{"formula": "BaBiSe2F", "sg": "P4/nmm", "case": "+1.5% uniaxial strain along [110], other dimensions held", "xc": "evGW0@r²SCAN", "calculated smallest direct gap [eV]": 0.768}
{"formula": "Pb₄Zn₄Se₇Te", "sg": "P3m1", "case": "using the Cd₄Zn₄Se₇Te cell parameters", "xc": "BLYP", "calculated smallest direct gap [eV]": 0.934}